amorphous oxide with a metal composition of In:Ga:Zn = 1:3:6, Zn atom (neighbours O at 2.01, 2.02, 2.04 and 2.07 Å; H at 1.69 Å; nearest metal Ga at 2.76 Å; 1.69 Å from the defect) at interstitial H (charge -1; as H on metal; nearest metals Zn at 1.7 Å, Ga at 1.7 Å, Zn at 2.5 Å, Zn at 2.9 Å and Zn at 3.1 Å) by DFT (r2SCAN) (remark: such values missed their lab check; a learned potential made the glass; usually not the lowest form at this charge) → ⁶⁷Zn quadrupolar coupling constant C_Q 12.1 MHz, electric-field-gradient (EFG) asymmetry η 0.45
an N vacancy with added H near the interface of Si3N4 on the polar faces of Al0.25Ga0.75N, 1.2 Å into the amorphous Si3N4 from interface 1, the metal face, (0001), of Al0.25Ga0.75N against Si3N4 by HISS (remark: one site in one model; a metastable level in HSE06; the passivant doesn't stay bonded at the defect; its depth differs with its charge; the same calculation in HSE06 missed its lab check) → +4/+3 trap level above the Al0.25Ga0.75N valence band edge 1.22 eV, +2/+1 trap level above the Al0.25Ga0.75N valence band edge 2.78 eV
amorphous oxide with a metal composition of In:Ga:Zn = 2:1:3, O atom (neighbours Zn at 1.91 Å (which has 4 O), Zn at 1.91 Å (4 O), In at 2.02 Å (5 O)), defect-free, quenched sample 5, 1 eV broadening, energy scale calibrated to ZnO's measured peak by r²SCAN with a full core hole (remark: not checked against measurements; a learned potential made the glass) → O K-edge XANES peak height (absolute cross section, peak 1 of 3) 0.96 Mb, O K-edge XAS intensity at the top of peak 2 of 3 (as a cross section) 0.90 Mb, absolute height of the 3rd of 3 oxygen K-edge absorption peaks 0.47 Mb
rutile TiO2 (P42/mnm), Mg on Ti's site next to a vacancy of O, charge -1, spin 1/2, about C1 symmetry, nucleus: Ti with 6 O at 1.92 to 2.00 Å, 3.58 Å from the atom with the most spin, mean of 2 alike by hybrid DFT (HSE06) (remark: hardly checked against measurements for such a metal; the orbital term is left out, and may be large) → dipolar hyperfine constant T for ⁴⁷Ti (A∥ = a_iso + 2T) -0.38 MHz